Computed values

r²SCAN+rVV10//rev-vdW-DF2 run on CH adsorbed on the Ir(111) surface precovered with 3.9 × 10^14 N atoms/cm², 1.03 nm² cell (remark: the same calculation in rev-vdW-DF2 missed its lab check on clean surfaces) finished: formation energy referenced to gas-phase CH4 and H2 = 0.88 eV, change in adsorption energy relative to the clean surface (positive = weaker binding) = 0.46 eV